Relaxed structures from a DFT study of W on Ga's site near the interface of amorphous HfO2 on amorphous InGa3Zn2O8

They can include metastable forms and reference structures, such as a clean host or a free molecule. Learned potentials proposed many of the starting structures, and made any amorphous part.

A periodic cell (Ga29Hf40In10O160WZn20, charge +3), relaxed in r2SCAN:
260
Lattice="11 0 0 0 11 0 0 0 25.96" pbc="T T T"
O 6.33 8.251 -0.002
Ga 0.95 4.895 0.093
O 0.796 1.339 0.536
O 0.888 7.85 0.454
O 4.564 10.996 0.646
Zn 4.683 1.956 0.8
O 4.55 5.72 0.76
O 3.536 8.299 0.882
W 1.887 9.269 0.937
O 10.235 5.956 1.001
In 9.804 2.435 1.163
O 7.356 10.088 1.361
Zn 7.188 1.019 1.635
O 1.833 5.506 1.665
O 7.164 5.828 1.687
Zn 6.971 7.878 1.804
O 0.465 10.125 1.783
In 9.38 9.898 1.916
O 3.24 2.172 2.146
Zn 5.713 4.551 2.087
Ga 1.533 1.411 2.243
Ga 4.637 9.94 2.156
O 6.061 2.547 2.311
Ga 0.464 6.646 2.277
O 8.903 7.869 2.383
O 0.573 3.052 2.504
O 8.82 3.71 2.539
In 3.547 6.719 2.466
O 2.777 10.172 2.487
O 9.194 0.93 2.576
Ga 8.834 5.576 2.561
Zn 2.595 3.936 2.702
O 1.583 7.985 2.865
O 5.152 8.208 2.926
O 5.527 0.084 3.303
O 4.266 4.886 3.413
Zn 4.621 1.842 3.602
O 10.538 5.801 3.62
Zn 7.687 2.808 3.782
Ga 1.146 9.664 3.754
O 1.153 0.667 3.972
Ga 0.169 4.095 4.003
O 10.204 9.671 4.08
O 8.084 6.048 4.274
In 9.01 7.917 4.549
In 10.045 0.837 4.583
O 1.907 4.326 4.577
Ga 6.707 10.683 4.619
O 7.102 8.915 4.734
O 3.352 6.922 4.777
Ga 5.473 7.931 4.762
O 7.98 1.023 5.01
O 10.177 2.984 5.072
O 6.503 3.552 5.061
O 3.719 2.042 5.232
Ga 3.487 5.086 5.2
O 1.637 9.312 5.503
Ga 7.143 5.165 5.555
O 5.803 6.416 5.698
In 1.977 1.218 5.977
O 5.884 0.25 6.138
Ga 2.755 8.021 6.124
Zn 5.023 2.917 6.329
O 4.555 8.697 6.32
O 9.795 7.853 6.449
O 10.871 0.326 6.532
Zn 0.036 9.301 6.698
Ga 7.476 1.109 6.89
Ga 10.455 3.367 6.867
O 4.065 4.58 6.872
O 1.114 2.649 7.248
O 7.926 5.18 7.24
Ga 4.747 10.338 7.222
O 10.533 5.121 7.326
Zn 5.688 7.174 7.441
O 3.022 10.979 7.364
O 9.115 2.274 7.614
O 6.341 2.367 7.622
Ga 9.121 6.6 7.636
O 2.016 7.467 7.695
O 8.366 10.712 7.788
Ga 9.984 0.566 8.248
O 7.436 7.642 8.193
Zn 0.919 5.897 8.307
O 0.364 9.848 8.646
In 7.719 3.632 8.712
O 5.818 10.394 8.688
Ga 4.186 4.689 8.835
O 4.554 6.678 8.897
Ga 7.479 9.391 8.884
Ga 2.186 10.345 8.901
Zn 1.776 2.659 8.99
O 3.776 2.869 9.11
Zn 5.477 1.597 9.236
O 10.216 6.908 9.212
Ga 2.864 7.415 9.445
O 3.49 9.202 9.511
O 6.011 4.637 9.585
O 2.382 5.485 9.586
O 1.935 0.788 9.947
Ga 10.726 8.702 10.035
O 9.939 0.997 10.064
O 7.209 2.05 10.1
O 8.958 9.326 10.145
In 6.326 6.631 10.239
O 8.886 4.169 10.448
O 6.445 8.803 10.498
O 1.365 7.873 10.583
O 1.157 3.15 10.734
Ga 9.575 5.88 10.693
Ga 4.898 9.904 10.654
O 4.829 0.728 10.791
Ga 8.332 0.921 11.027
Zn 0.522 0.448 11.179
In 3.291 2.008 11.205
O 8.166 6.859 11.197
Ga 1.86 4.813 11.411
Zn 7.249 3.46 11.574
O 3.568 4.041 11.633
O 0 5.325 11.677
Ga 7.966 8.797 11.712
O 5.046 6.7 11.874
O 0.095 9.606 11.857
In 10.292 3.139 12.009
O 7.71 10.67 12.219
O 4.509 9.377 12.357
O 8.364 2.096 12.513
Ga 4.732 5.069 12.521
Ga 1.151 8.047 12.493
O 10.976 1.292 12.836
O 2.12 6.33 12.809
O 2.785 0.927 12.905
O 6.258 4.162 12.962
Zn 5.682 8.079 13.178
O 1.306 3.723 13.309
O 10.592 7.405 13.384
O 7.586 8.237 13.399
Zn 10.359 10.397 13.471
Zn 3.457 10.221 13.611
O 9.725 4.195 13.796
Hf 0.261 5.523 13.858
Hf 7.431 0.803 14.087
Hf 1.567 1.944 14.096
O 2.114 8.619 14.059
O 4.295 5.23 14.362
Zn 8.923 7.429 14.521
O 5.747 2.029 14.676
Hf 3.188 6.918 14.695
O 8.922 10.66 14.755
Hf 5.754 4.02 15.012
O 4.92 7.943 14.959
O 0.522 10.776 15.048
O 8.49 2.131 15.345
O 6.117 10.614 15.251
O 1.674 5.659 15.358
O 3.058 2.457 15.466
O 3.298 10.584 15.511
O 7.345 5.067 15.579
O 10.086 5.956 15.604
O 0.432 2.167 15.777
Hf 9.142 4.088 15.788
Hf 9.951 0.837 16.115
Hf 4.604 0.993 16.068
Hf 1.577 9.462 16.129
O 7.947 7.843 16.155
Hf 6.18 8.853 16.383
O 2.707 7.666 16.592
O 0.003 8.11 16.689
O 5.421 3.964 16.999
O 10.97 4.116 17.041
Hf 1.856 3.005 17.125
Hf 0.695 6.208 17.056
O 5.485 7.189 17.539
O 10.132 10.377 17.518
O 5.955 1.214 17.577
O 8.459 4.26 17.71
Hf 9.151 8.493 17.702
Hf 6.875 5.64 17.755
O 9.528 1.806 17.913
O 3.507 1.867 17.855
O 4.95 9.71 17.911
O 7.505 9.705 17.854
O 2.149 10.101 17.892
O 2.197 4.825 18.016
Hf 3.704 8.072 18.399
O 1.076 1.848 18.593
Hf 5.292 2.866 18.736
O 8.269 6.845 18.667
Hf 10.078 3.622 18.875
O 10.787 5.745 18.911
O 1.668 7.503 18.968
Hf 6.368 10.911 19.131
Hf 10.013 0.376 19.285
Hf 2.635 0.524 19.276
O 6.07 4.796 19.38
O 10.152 8.443 19.523
O 3.844 6.463 19.665
O 6.902 2.116 19.768
Hf 1.786 5.605 19.904
O 4.613 0.93 19.97
O 3.234 9.394 20.089
O 8.272 10.799 20.101
O 8.874 4.517 20.238
O 0.763 10.797 20.174
O 4.158 3.446 20.351
O 0.729 3.893 20.388
Hf 9.476 6.497 20.399
Hf 0.996 8.769 20.448
O 9.845 2.06 20.486
O 6.07 9.698 20.875
Hf 4.757 5.309 21.102
O 2.367 1.568 21.19
Hf 7.667 3.221 21.235
O 0.413 6.824 21.262
O 8.041 7.666 21.3
Hf 0.566 2.276 21.535
O 2.662 5.612 21.745
Hf 4.335 9.015 21.837
Hf 7.972 9.61 21.759
Hf 4.276 1.963 21.852
O 6.646 4.864 21.934
O 10.112 9.576 21.857
O 5.276 7.149 22.028
O 2.256 8.479 22.18
O 6.274 2.118 22.478
O 9.155 5.675 22.451
O 4.255 10.951 22.517
O 4.219 3.868 22.828
O 8.764 2.764 22.921
Hf 7.241 6.614 22.886
Hf 1.622 6.787 23.034
O 0.499 3.402 23.183
O 0.47 0.83 23.374
O 7.14 8.657 23.48
O 8.516 10.786 23.505
Hf 10.446 10.16 23.66
Hf 9.695 4.356 23.845
O 0.172 8.248 23.884
O 4.261 8.909 24.039
O 3.179 1.63 24.228
Hf 7.232 2.153 24.328
O 5.797 5.859 24.43
O 3.107 6.299 24.379
O 0.301 5.804 24.495
Hf 4.114 10.865 24.545
O 6.12 0.31 24.613
Hf 1.298 2.159 24.731
Hf 4.174 4.408 24.675
O 8.463 6.536 24.695
O 8.07 3.911 25.009
Hf 7.409 9.857 25.142
Hf 4.657 7.356 25.272
Hf 10.113 7.367 25.346
O 5.515 3.006 25.368
O 2.124 10.16 25.384
O 2.376 3.825 25.463
O 10.717 3.52 25.602
O 9.454 9.346 25.579
Zn 7.203 5.42 25.784
O 8.272 1.325 25.933

A periodic cell (Ga29Hf40In10O160WZn20, charge +3), relaxed in r2SCAN:
260
Lattice="11 0 0 0 11 0 0 0 25.96" pbc="T T T"
O 6.119 8.433 0.248
O 0.918 7.706 0.43
O 0.906 1.346 0.556
O 4.454 10.961 0.642
Zn 4.736 1.898 0.799
O 4.551 5.686 0.763
O 3.438 8.264 0.897
W 1.778 9.299 0.894
O 10.066 6.054 1.059
In 10.018 2.413 1.202
O 0.154 9.977 1.306
O 7.207 10.364 1.316
Zn 7.375 1.317 1.523
O 1.812 5.472 1.642
O 7.184 5.609 1.667
Zn 6.905 7.512 1.838
Ga 5.385 9.83 1.769
In 9.217 9.925 1.952
O 3.312 2.186 2.148
Zn 5.649 4.466 2.12
Ga 0.457 6.658 2.202
Ga 1.686 1.281 2.274
O 6.075 2.493 2.345
O 8.692 7.98 2.409
O 2.395 10.37 2.369
O 8.89 3.617 2.55
In 3.523 6.754 2.458
O 9.214 0.938 2.578
O 0.67 2.972 2.574
Ga 8.884 5.465 2.553
Zn 2.594 3.911 2.722
O 1.526 8.045 2.835
O 5.248 8.105 2.881
O 5.409 10.871 3.339
O 4.24 4.92 3.408
Zn 4.587 1.629 3.58
O 10.578 5.783 3.589
Zn 7.728 2.787 3.826
Ga 1.158 9.666 3.803
Ga 0.203 4.081 4.016
O 10.233 9.671 4.009
O 1.126 0.68 4.056
O 8.101 6.027 4.226
In 8.993 7.919 4.532
In 10.049 0.84 4.599
O 1.922 4.333 4.617
Ga 6.674 10.68 4.619
Ga 5.474 7.949 4.738
O 3.348 6.955 4.761
O 7.105 8.925 4.813
O 7.975 1.008 5.008
O 6.517 3.567 5.047
O 10.163 3.001 5.079
O 3.724 2.014 5.209
Ga 3.5 5.114 5.197
Ga 7.15 5.181 5.535
O 1.63 9.301 5.539
O 5.808 6.427 5.676
In 1.98 1.236 5.998
O 5.865 0.278 6.135
Ga 2.764 8.02 6.141
Zn 5.031 2.916 6.277
O 4.558 8.699 6.323
O 9.785 7.853 6.431
O 10.841 0.312 6.556
Zn 0.028 9.294 6.727
Ga 7.462 1.111 6.892
Ga 10.443 3.376 6.872
O 4.082 4.58 6.86
O 7.925 5.191 7.225
Ga 4.741 10.344 7.216
O 1.094 2.646 7.266
O 10.528 5.125 7.341
Zn 5.692 7.181 7.423
O 3.017 10.982 7.377
O 9.101 2.281 7.614
O 6.329 2.381 7.612
Ga 9.12 6.606 7.633
O 2.021 7.454 7.705
O 8.346 10.721 7.803
O 7.434 7.64 8.202
Ga 9.966 0.577 8.253
Zn 0.919 5.892 8.319
In 7.71 3.64 8.702
O 0.369 9.836 8.662
O 5.807 10.391 8.685
Ga 4.192 4.688 8.819
O 4.558 6.677 8.885
Ga 7.471 9.393 8.888
Ga 2.185 10.343 8.911
Zn 1.77 2.66 9.002
O 3.769 2.875 9.114
Zn 5.467 1.605 9.227
O 10.212 6.912 9.214
Ga 2.867 7.409 9.454
O 3.484 9.197 9.526
O 6.009 4.637 9.59
O 2.387 5.482 9.596
O 1.933 0.787 9.957
Ga 10.723 8.697 10.044
O 9.932 1 10.068
O 7.202 2.054 10.094
O 8.955 9.327 10.149
In 6.324 6.636 10.231
O 8.881 4.171 10.443
O 6.441 8.806 10.501
O 1.363 7.862 10.594
O 1.151 3.15 10.744
Ga 9.57 5.881 10.694
Ga 4.894 9.907 10.654
O 4.83 0.731 10.788
Ga 8.321 0.924 11.025
Zn 0.514 0.447 11.18
In 3.292 2.005 11.21
O 8.161 6.859 11.201
Ga 1.858 4.81 11.417
Zn 7.242 3.465 11.566
O 3.563 4.033 11.652
O 10.994 5.324 11.684
Ga 7.963 8.798 11.714
O 5.041 6.697 11.869
O 0.094 9.603 11.863
In 10.284 3.139 12.011
O 7.705 10.673 12.22
O 4.509 9.38 12.359
O 8.357 2.099 12.511
Ga 4.736 5.066 12.523
Ga 1.149 8.043 12.498
O 10.97 1.291 12.839
O 2.118 6.324 12.818
O 2.784 0.923 12.911
O 6.265 4.167 12.969
Zn 5.677 8.075 13.172
O 1.302 3.721 13.316
O 10.593 7.403 13.395
O 7.581 8.239 13.403
Zn 10.358 10.394 13.473
Zn 3.449 10.215 13.613
O 9.724 4.192 13.806
Hf 0.261 5.519 13.867
Hf 7.43 0.802 14.084
Hf 1.562 1.942 14.095
O 2.114 8.613 14.063
O 4.301 5.227 14.367
Zn 8.924 7.428 14.517
O 5.747 2.03 14.676
Hf 3.188 6.91 14.697
O 8.919 10.657 14.754
Hf 5.761 4.019 15.017
O 4.923 7.934 14.958
O 0.521 10.77 15.053
O 6.115 10.609 15.247
O 8.489 2.128 15.347
O 1.678 5.651 15.368
O 3.057 2.451 15.465
O 3.294 10.575 15.516
O 7.352 5.06 15.595
O 10.092 5.948 15.615
O 0.429 2.165 15.779
Hf 9.149 4.08 15.797
Hf 9.95 0.832 16.116
Hf 4.6 0.988 16.06
Hf 1.577 9.457 16.135
O 7.955 7.834 16.156
Hf 6.184 8.845 16.372
O 2.714 7.662 16.596
O 0.008 8.101 16.701
O 5.427 3.967 17.011
Hf 1.859 3.001 17.124
O 10.977 4.112 17.052
Hf 0.702 6.2 17.067
O 5.498 7.176 17.542
O 10.128 10.367 17.516
O 5.948 1.208 17.569
O 8.47 4.256 17.726
Hf 9.152 8.484 17.703
Hf 6.883 5.623 17.768
O 7.506 9.699 17.844
O 9.536 1.795 17.912
O 3.508 1.86 17.852
O 4.949 9.695 17.898
O 2.129 10.103 17.902
O 2.203 4.814 18.028
Hf 3.72 8.046 18.397
O 1.085 1.854 18.6
Hf 5.286 2.856 18.742
O 8.273 6.845 18.684
Hf 10.092 3.613 18.884
O 10.798 5.741 18.929
O 1.679 7.485 18.965
Hf 6.357 10.902 19.111
Hf 10.003 0.356 19.287
Hf 2.635 0.528 19.275
O 6.089 4.774 19.403
O 10.159 8.456 19.534
O 6.909 2.11 19.748
O 3.85 6.437 19.666
Hf 1.793 5.589 19.917
O 4.614 0.924 19.97
O 3.236 9.374 20.079
O 8.252 10.792 20.096
O 0.756 10.796 20.187
O 8.897 4.523 20.256
O 4.155 3.432 20.364
O 0.736 3.881 20.409
Hf 9.481 6.506 20.412
Hf 1.024 8.767 20.424
O 9.854 2.048 20.461
O 6.055 9.669 20.838
Hf 4.764 5.295 21.117
O 2.37 1.55 21.195
Hf 7.666 3.223 21.21
O 0.418 6.843 21.267
O 8.052 7.674 21.337
Hf 0.563 2.244 21.535
O 2.662 5.631 21.767
Hf 4.341 8.996 21.829
Hf 7.93 9.627 21.753
Hf 4.274 1.95 21.877
O 10.04 9.628 21.886
O 6.661 4.862 21.953
O 5.28 7.133 22.017
O 2.257 8.498 22.179
O 6.299 2.107 22.456
O 9.174 5.687 22.486
O 4.296 10.923 22.509
O 8.831 2.732 22.849
O 4.263 3.877 22.833
Hf 7.238 6.603 22.903
Hf 1.607 6.82 23.035
O 0.548 3.386 23.18
O 0.437 0.829 23.398
O 7.052 8.66 23.489
O 8.412 10.86 23.497
Hf 10.378 10.182 23.689
Hf 9.749 4.324 23.816
O 0.15 8.295 23.894
O 4.276 8.883 24.035
O 3.194 1.618 24.127
Hf 7.333 2.076 24.259
O 3.051 6.284 24.427
O 0.282 5.818 24.482
O 5.788 5.921 24.465
Hf 4.069 10.841 24.538
O 6.091 0.345 24.655
Hf 1.339 2.142 24.727
Hf 4.27 4.383 24.693
O 8.396 6.595 24.731
O 8.082 3.894 24.888
Hf 7.34 9.842 25.089
Hf 4.547 7.35 25.316
O 2.13 10.133 25.311
O 5.577 2.982 25.381
O 2.473 3.782 25.43
Hf 10.089 7.385 25.359
O 9.298 9.313 25.5
O 10.809 3.574 25.615
Zn 7.22 5.33 25.748
O 8.466 1.393 25.873
Ga 1.121 4.935 25.938

A periodic cell (Ga29Hf40In10O160WZn20, net moment 1 μB), relaxed in r2SCAN:
260
Lattice="11 0 0 0 11 0 0 0 25.96" pbc="T T T"
O 6.228 8.282 0.014
Ga 0.896 4.83 0.226
O 0.652 1.335 0.411
O 3.192 7.841 0.416
O 4.627 5.636 0.483
W 2.083 9.261 0.718
O 3.876 10.364 0.739
O 0.362 8.284 0.904
O 10.399 5.905 0.978
In 9.752 2.421 1.097
Zn 4.975 2.351 1.181
O 7.627 9.941 1.325
Zn 7.373 0.854 1.726
O 1.905 5.522 1.673
O 7.176 5.743 1.836
Zn 7.015 7.877 1.783
In 9.713 9.755 1.81
O 1.308 10.454 1.988
Ga 1.507 1.365 2.126
O 3.331 2.006 2.147
O 6.584 2.613 2.208
In 3.711 6.55 2.194
Ga 0.683 6.855 2.281
O 8.919 7.751 2.321
Ga 4.615 9.819 2.342
O 0.743 3.088 2.368
O 9.401 0.853 2.487
Ga 8.984 5.737 2.535
O 9.208 3.836 2.638
O 2.054 8.096 2.725
Zn 2.653 3.798 2.805
O 5.182 8.05 2.787
Zn 6.12 4.418 2.895
O 5.804 0.143 2.97
O 4.272 4.851 3.406
O 10.736 5.984 3.583
Zn 4.143 1.077 3.805
Ga 0.088 4.134 3.82
Ga 1.651 9.726 3.808
O 3.51 10.189 3.776
Zn 8.08 2.785 3.869
O 10.41 9.594 3.87
O 1.282 0.799 4.084
O 8.336 6.045 4.351
In 10.191 0.701 4.546
In 9.066 8.001 4.521
Ga 6.795 10.674 4.466
O 1.841 4.279 4.59
O 7.042 8.881 4.603
Ga 5.341 7.894 4.709
O 6.635 3.722 4.829
O 3.422 6.91 4.861
O 8.092 0.987 4.961
O 10.172 3.004 5.003
O 3.736 2.183 5.239
Ga 3.398 5.071 5.2
Ga 7.277 5.267 5.575
O 1.547 9.157 5.563
O 5.909 6.462 5.677
O 5.879 0.27 5.946
In 1.98 1.412 6.04
Zn 5.169 3.04 6.133
Ga 2.759 7.982 6.193
O 4.562 8.678 6.375
O 9.69 7.984 6.501
O 10.896 0.361 6.583
Ga 7.472 1.088 6.804
Ga 10.436 3.457 6.786
Zn 0.033 9.332 6.759
O 4.114 4.595 6.854
Ga 4.748 10.391 7.089
O 3.028 0.031 7.341
O 1.085 2.799 7.302
O 7.914 5.217 7.302
O 10.511 5.213 7.279
Zn 5.662 7.216 7.409
O 6.359 2.389 7.51
O 9.13 2.342 7.588
Ga 9.118 6.657 7.645
O 2.012 7.447 7.77
O 8.36 10.762 7.795
Ga 9.967 0.662 8.238
Zn 0.914 5.88 8.314
O 7.393 7.66 8.251
O 5.808 10.47 8.576
In 7.719 3.622 8.691
O 0.394 9.856 8.694
Ga 4.206 4.674 8.801
O 4.546 6.66 8.896
Ga 7.449 9.442 8.862
Ga 2.211 10.371 8.878
Zn 1.743 2.686 9.036
Zn 5.457 1.553 9.137
O 3.77 2.867 9.135
O 10.204 6.928 9.242
Ga 2.858 7.409 9.486
O 6.015 4.614 9.637
O 2.365 5.473 9.625
O 3.478 9.208 9.559
O 1.951 0.802 9.966
O 7.175 2.035 10.049
Ga 10.72 8.716 10.04
O 9.914 1.044 10.083
In 6.326 6.66 10.186
O 8.939 9.356 10.15
O 8.861 4.174 10.471
O 6.411 8.863 10.482
O 1.354 7.872 10.629
Ga 9.547 5.894 10.696
Ga 4.855 9.913 10.69
O 4.864 0.732 10.784
O 1.114 3.151 10.782
Ga 8.286 0.924 11.011
Zn 0.504 0.472 11.168
In 3.328 2.009 11.197
O 8.137 6.878 11.208
Ga 1.833 4.816 11.423
Zn 7.161 3.469 11.51
O 3.533 4.036 11.692
O 10.971 5.346 11.7
Ga 7.937 8.815 11.695
O 5.057 6.718 11.858
O 0.082 9.635 11.874
In 10.229 3.142 11.992
O 7.679 10.685 12.229
O 4.49 9.395 12.4
O 8.294 2.11 12.5
Ga 4.726 5.091 12.504
Ga 1.129 8.071 12.508
O 2.097 6.35 12.838
O 2.793 0.963 12.924
O 10.96 1.315 12.855
O 6.223 4.145 12.966
Zn 5.665 8.079 13.188
O 1.293 3.763 13.344
O 10.575 7.435 13.417
O 7.564 8.264 13.393
Zn 10.324 10.421 13.466
Zn 3.428 10.245 13.64
O 9.702 4.192 13.803
Hf 0.226 5.538 13.863
Hf 7.394 0.818 14.075
Hf 1.556 1.989 14.085
O 2.096 8.64 14.076
O 4.272 5.255 14.356
Zn 8.905 7.483 14.523
O 5.71 2.026 14.678
Hf 3.155 6.926 14.701
O 8.877 10.674 14.752
Hf 5.7 4.017 15.011
O 4.89 7.955 14.968
O 0.452 10.729 15.073
O 8.465 2.141 15.338
O 6.083 10.621 15.272
O 1.635 5.678 15.365
O 3.039 2.483 15.489
O 3.259 10.608 15.537
O 7.285 5.072 15.577
O 10.04 5.965 15.61
O 0.432 2.125 15.781
Hf 9.089 4.104 15.781
Hf 9.915 0.832 16.116
Hf 4.577 1.006 16.092
O 7.916 7.883 16.147
Hf 1.543 9.456 16.143
Hf 6.136 8.865 16.406
O 2.677 7.668 16.603
O 10.963 8.11 16.709
O 5.38 3.915 16.999
O 10.923 4.097 17.025
Hf 1.812 2.979 17.145
Hf 0.648 6.205 17.061
O 5.441 7.178 17.535
O 10.059 10.376 17.529
O 5.917 1.191 17.607
O 8.404 4.254 17.701
Hf 9.102 8.485 17.726
Hf 6.815 5.624 17.768
O 9.48 1.806 17.91
O 3.462 1.856 17.884
O 4.908 9.697 17.938
O 7.452 9.686 17.9
O 2.091 10.11 17.898
O 2.157 4.815 18.005
Hf 3.66 8.066 18.419
O 1.013 1.808 18.596
O 8.212 6.829 18.657
Hf 5.253 2.844 18.773
Hf 10.021 3.621 18.873
O 10.722 5.74 18.887
O 1.622 7.495 18.968
Hf 6.341 10.911 19.192
Hf 9.99 0.388 19.287
Hf 2.606 0.504 19.315
O 5.997 4.789 19.368
O 10.102 8.42 19.536
O 3.816 6.483 19.697
O 6.871 2.087 19.793
Hf 1.744 5.594 19.896
O 4.579 0.911 19.993
O 3.18 9.413 20.085
O 8.273 10.777 20.138
O 8.813 4.499 20.235
O 0.708 10.775 20.198
O 0.668 3.887 20.335
O 4.137 3.423 20.384
Hf 9.431 6.472 20.409
O 9.778 2.066 20.501
Hf 0.944 8.746 20.475
O 6.055 9.689 20.917
O 2.316 1.589 21.172
Hf 4.724 5.291 21.152
O 0.377 6.779 21.244
Hf 7.647 3.177 21.286
O 7.995 7.631 21.286
Hf 0.509 2.29 21.542
O 2.61 5.524 21.705
Hf 4.296 9.004 21.839
Hf 7.979 9.57 21.797
Hf 4.212 1.979 21.938
O 6.647 4.844 21.9
O 10.126 9.454 21.928
O 5.227 7.135 22.099
O 2.233 8.401 22.136
O 9.158 5.671 22.446
O 6.241 2.05 22.515
O 4.185 10.942 22.527
O 4.252 3.895 22.835
Hf 7.286 6.56 22.928
O 8.7 2.805 22.993
Hf 1.591 6.707 23.034
O 0.444 3.45 23.153
O 0.367 0.875 23.281
O 7.162 8.581 23.526
O 8.482 10.753 23.478
Hf 10.496 10.122 23.712
Hf 9.615 4.396 23.947
O 0.283 8.203 23.962
O 4.217 8.938 23.961
O 3.143 1.689 24.072
O 3.153 6.205 24.207
O 5.902 5.784 24.343
Hf 7.167 2.121 24.407
O 0.333 5.78 24.529
Hf 3.958 10.866 24.55
Hf 1.237 2.163 24.667
Hf 4.112 4.365 24.743
O 8.522 6.382 24.759
O 5.955 0.265 24.877
Hf 4.738 7.313 25.023
O 8.022 3.838 25.145
O 1.917 10.232 25.083
Hf 7.41 9.857 25.185
O 5.466 2.945 25.38
Hf 10.166 7.324 25.393
O 9.458 9.329 25.439
O 2.316 3.783 25.491
O 10.672 3.507 25.559
O 8.274 1.199 25.857
Zn 7.01 5.277 25.947
